Computed values

| Compound | Case | Theory | Remark | Energy barrier for the entire pathway, neglecting zero-point vibrational energy [eV] |
|---|---|---|---|---|
| nitrogen outdiffusion at silicon-terminated tetragonal WSi₂(112) | adsorbed nitrogen at 9.7 atoms per nm² (8 per cell), only the most loosely bound atom below the surface, moving from its most favorable site between 2.15 and 4.3 Å deep to the most favorable one at most 2.15 Å deep | r²SCAN+rVV10 on rescaled rev-vdW-DF2 geometries | not checked against measurements; the layer reconstructs the surface, and other reconstructions may be lower | 0.87 |
| outward nitrogen transport at the (111)-oriented molybdenum surface | adsorbed nitrogen at 5.8 atoms per nm² (3 per cell), only the most loosely bound atom below the surface, moving from its most favorable site between 2.15 and 4.3 Å deep to the most favorable one at most 2.15 Å deep | RPBE on rescaled rev-vdW-DF2 geometries | not checked against measurements | 1.22 |